Computed values

Q: What does HSE06 give for Mg on Ti's site next to a vacancy of O in rutile TiO2 (P42/mnm) (remark: sensitive to the host's soft mode)?
A: The complex binding energy for Mg_{Ti}[-2] + V_{O}[+2] → (Mg_{Ti}–V_{O})[0] (energy released on pairing) is 0.29 eV and the complex binding energy for Mg_{Ti}[-2] + V_{O}[+1] → (Mg_{Ti}–V_{O})[-1] (energy released on pairing) is 0.16 eV.

Task: estimate the HSE06 result for N vacancy in Mg4P6N12S (I-43m).
Answer: charge-state transition level (-1/-2) referenced to the VBM 6.28 eV and charge-state transition level (-1/-2) under the CBM 0.07 eV

Task: estimate the r²SCAN+rVV10 with HSE06 band edges result for a Li interstitial (Li_{i}) in platinum disulphide (PtS2) (R-3m) (in the growth regime where the defect forms most readily) (remark: further charges may be stable).
Answer: formation energy (E_F = E_g/2) 0.24 eV

Q: What does r2SCAN give for the (100) surface of Sc2Mo3Si4 (Pnma) (ending in Mo3Si2 over Si and, on the other side, ending in Si over 4 Sc)?
A: The γ_avg is 2.35 J m⁻² and the average isotropic surface stress (positive = tensile) is 2.3 N/m.